DFT results

- MgH2 in Pnma: PBEsol ΔE relative to the rutile structure 48.08 meV per atom
- tin dioxide in P6_222: r2SCAN ΔE relative to the rutile structure 508.6 meV per atom